Computed values

Formula, Space group, Case, Functional, Remark, Result
ReIn, P6/mmm, -, GGA-PBEsol, -, softest optical mode frequency at q = 0 (negative if unstable) 51.87 cm-1
BaGa3In, I4mm, -, DFT-LDA, -, average volume per atom 23.1 Å^3/atom
Hf3MoC2Si2, P3m1, -, PET-OMat-S (machine-learned potential), without LO-TO splitting, ω_max(Γ) 597 cm-1
LaPdAs, P6_3/mmc, -, SevenNet-l3i5 (machine-learned potential), -, average volume per atom 22.7 Å^3/atom
In2Ge2O7, C2/m, constrained to the Y2Ge2O7 lattice, r²SCAN, -, total (electronic + ionic) dielectric constant 12.8
CrMn2Ni, P4/mmm, uniaxially strained by -0.75% along [100], r²SCAN, doubtful, total magnetic moment per atom 1.35 μB/atom
W2GaC, R3m, "(0001) biaxial strain, ε∥ = +2.4%, ε⊥ = 0", rSCAN, -, electronic DOS in a window of about ±0.2 eV centered on the Fermi energy 0.589 states/eV per atom; average band velocity magnitude at EF 5.034 10⁵ m/s
Ta8Cd, I4/mmm, -, GGA-PBEsol, -, softest optical mode frequency at q = 0 (negative if unstable) 75.76 cm-1
SiC, Imm2, external pressure of 16 GPa, PET-MAD-S 1.6 (machine-learned potential), -, softest optical mode frequency at q = 0 (negative if unstable) 336.4 cm-1
In2NAs, P-4m2, -2.4% equibiaxial strain in (001), PBEsol+SOC, -, electronic DOS in a window of about ±0.2 eV centered on the Fermi energy 0.223 states/eV per atom; average band velocity magnitude at EF 3.076 10⁵ m/s
VNO5, P4/nmm, -, PBEsol+U+D3(BJ)-ATM, -, electron band mass 1.82 m₀
FrKCl2, R-3m, -, GGA-PBEsol, -, compression modulus 16 GPa